DFT results

Compound, Space group, Case, Method, Density of states N(E) averaged over approximately E_F ± 0.2 eV [states/eV per atom]
LuAuSn, F-43m, "(110) surface, 11.8 Å film", PBE, 0.437
fcc iridium, "Fm-3m, no. 225", "(001)-oriented surface, thickness t = 11.6 Å", AM05, 0.998